Simulation summary

According to rVV10, $\mathrm{Va_{Sn}}^{0}$ in triclinic Hf$_2$Se$_{10}$Sn$_2$Zr in P$\bar{1}$ (30-atom cell) has an electronic density of states near the Fermi level (within about 0.4 eV) of 0.442 states/eV per atom.
According to DFT (PBEsol), the (100) surface of orthorhombic Al$_5$AsNP$_3$ in Imm2 (5.6 Å film) has a vacuum work function of 5.11 eV.
At the r²SCAN+SOC level, orthorhombic Cr$_2$Fe in Fmmm shows an electronic density of states near the Fermi level (within about 0.4 eV) of 0.718 states/eV per atom, a maximum local spin moment of 2.383 μ_B and a max. abs. orbital moment on a single atom of 0.038 μ_B.
In experiments on bulk HfNi2Sn (Heusler, Fm-3m), the band gap is 0 eV (a metal, no gap). At the DFT (PBEsol) level, the (110) surface of full-Heusler HfNi$_2$Sn in Fm$\bar{3}$m (11.0 Å film) shows a computed E$_g$ of 0.00 eV.